Simulation summary

crystal; system; functional; remark; result
cyclo[C(CH(CH2)2)CCHC(CH3)(O)CCH] adsorbed on Ru(10-15); -; optB88-vdW//rev-vdW-DF2; the same calculation in rev-vdW-DF2 missed its lab check; formation energy (against CH4(g), H2O(g) and H2(g)) 8.70 eV
OH/Mo(110) adsorption system; -; rev-vdW-DF2; this method missed its lab check; formation energy (against H2O(g) and H2(g)) -1.41 eV
interstitial F in amorphous InGaZnO4; at a site where it rests at charge -1 as a fluoride ion, with F bonded to Zn at 2.02 Å, Zn at 2.06 Å, In at 2.31 Å, Fermi level at the conduction band minimum, against ½F2; DD-PBE0; "a learned potential made the glass; not checked against measurements; one site in one model"; formation energy (charge -1) -3.47 eV